Q: What does r2SCAN meta-GGA give for a nearest-neighbor Sn_Si–V_Si pair in Si (total magnetization (μB): 1 for q = +1, 2 for q = 0) (remark: it has rearranged away from the named sites; the spin is unsure; depends on the cell's size; such energies were too low in their lab check)?
A: The vertical emission energy for recombination of a conduction band electron with the defect in charge state +1 is 0.65 eV, the vertical optical transition energy for electron ionization at q = 0 is 0.68 eV, the classical (Franck-Condon) emission energy for radiative hole capture at charge 0 is 0.09 eV and the vertical valence-band-to-defect transition energy, initial charge +1 is 0.13 eV.

Task: estimate the r2SCAN meta-GGA result for interstitial C in monoclinic HfO2 [P21/c] (net spin 1 μB at charge +1 and 0 μB at charge 0) (remark: the host also self-traps holes; such energies were too low in their lab check).
Answer: classical (Franck-Condon) emission energy for radiative hole capture at charge 0 1.42 eV and vertical valence-band-to-defect transition energy, initial charge +1 4.31 eV